Simulation summary

With r2SCAN, we obtain for tetragonal Os₂TiSi₂ (space group I4/mmm, tetragonal) a calculated band gap of 0.00 eV.

Calculations on orthorhombic AlScSrBaPo₅ (space group Cmc2₁, orthorhombic) with r2SCAN+rVV10 yield a magnetic moment of 0.00 μB per atom.

With CCSD(T) embedded in MP2 and periodic PBE-D3, we obtain for CH₄/MgO(001) (Ca site, ε = +2%) a binding energy of 0.166 eV.

With r2SCAN, we obtain for orthorhombic IrZrB₄ (space group Cmmm, orthorhombic) a density of 9.34 g/cm³, an energy above competing phases of 66 meV/atom, a cohesive energy of 6.82 eV/atom and a states at Fermi level of 0.34 per eV per atom.

With VASP (PBE), we obtain for Sb in Si(001) at −4% strain under Al at Δμ = −0.215 eV a surface energy of 1.14 J/m², a clearing potential of -0.403 eV, a distance to a phase boundary of 0.19 eV and a segregation energy of -2.15 eV.

Calculations on GaN, doped with 10^15 cm⁻³ Mg and 10^19 cm⁻³ In, grown at 1050 °C with anion share 1 and 10^0 bar of hydrogen, annealed at 1050 °C with VASP (PBEsol with hybrid band edges) (remark: hydrogen from H2 or its compound with the anion, whichever gives it the lower chemical potential) yield an acceptor level of 0.529 eV.

Calculations on cubic NiRb₂F₆ (space group Fm3̄m, cubic) with DD-r2SCANH with spin-orbit coupling yield a calculated band gap of 8.07 eV.

With HSE06, with the vacuum from r2SCAN+rVV10, we obtain for the (100) facet of tetragonal In₂ZnS₄ (space group I4̄, tetragonal) an ionisation energy by HSE06 of 7.65 eV and an electron affinity by HSE06 of 4.99 eV.

With VASP (PBEsol) with Borisov's relation, we obtain for 120 nm grain size Cu–0.15% Nb with Σ5(310) CSL boundaries an activation energy of the metal in the covered boundary of 1.36 eV, a solute left in the grains of 0.056 at%, a segregation energy of -1.38 eV and a log10 of the lifetime in hours of 5.29.

With PBE, we obtain for H in Cu with 8 ppm Ti at 160 °C a migration barrier of 0.355 eV and a trap's binding energy of 0.177 eV.

With a learned potential, on a structure that the potential relaxed and DFT didn't, we obtain for rhombohedral Ti₂Zr₂CsN₅ (space group R3̄m, rhombohedral) a volume by a learned potential, on a structure that it relaxed and DFT didn't of 12.80 Å³ per atom, a formation energy by a learned potential, on a structure that it relaxed and DFT didn't of -1.423 eV per atom and an energy above rivals by a learned potential, on a structure that it relaxed and DFT didn't of 90 meV per atom.

With r2SCAN, we obtain for the (0001) facet of hexagonal CuTi₂N (space group P6₃/mmc, hexagonal) a surface energy of 1.93 J/m².

Calculations on HfO2: polar orthorhombic HfO2 with 5 H added, in charge state +1, structure af1cd7 with our DFT code (PBEsol) yield an energy from the start of 0.54 eV.

With r2SCAN+rVV10, we obtain for cubic TlNa₃I₄ (space group Pm3̄m, cubic) a density of 4.50 g/cm³, an energy above competing phases of 38 meV/atom and a cohesive energy of 2.69 eV/atom.

Calculations on tetragonal TlBiAs₂O₈ (space group I4̄m2, tetragonal) with r2SCAN+rVV10 yield a volume of 13.6 Å³ per atom.

Calculations on the H interstitial in rhombohedral Hf₆CCl₁₂ (space group R3̄, rhombohedral) with the study of a defect in HSE06 (on r2SCAN+rVV10's structures) yield a defect's acceptor level by HSE06, above the valence-band top of 0.37 eV and a defect's deepest level by HSE06, from the nearer band edge of 0.37 eV.

Calculations on monoclinic ThBiI₇ (space group C2/m, monoclinic) with r2SCAN+rVV10 yield a volume of 44.5 Å³ per atom.

As measured, ZnSiP2 (I-42d) has a formation enthalpy of -123.9 kJ/mol. Calculations on chalcopyrite ZnSiP₂ with r2SCAN+rVV10 yield a formation energy of -0.40 eV per atom.

Calculations on the junction formed from 60 nm of Ge containing 2×10¹⁹ P atoms/cm³ over 1×10¹⁶ Ga atoms/cm³ by a drive-in of 70 s at 633 °C with r2SCAN solubilities by mass action, with pair-diffusion equations yield an active dopant at the surface of 1.93 10¹⁹ cm⁻³.

Calculations on trigonal Nb₂CBi₂ (space group P3̄m1, trigonal) with r2SCAN yield a magnetic moment of 0.00 μB per atom.

With r2SCAN+rVV10, we obtain for spinel Sn₂GeN₄ a formation energy of 0.01 eV per atom.

Calculations on Ra2ZnP2 (space group Ibam) with r2SCAN+rVV10 yield a density of 6.36 g/cm³, an energy above competing phases of -47 meV/atom and a cohesive energy of 3.41 eV/atom.

In experiments on CsBO2 (cubic), the density is 3.7 g/cm³ (approximate). With r2SCAN+rVV10, we obtain for monoclinic CsBO₂ (space group C2, monoclinic) a density of 3.74 g/cm³, an energy above competing phases of 100 meV/atom and a cohesive energy of 5.54 eV/atom.

Calculations on the (311) facet of cubic AgSe (space group Fm3̄m, cubic) with r2SCAN yield a surface energy of 0.40 J/m².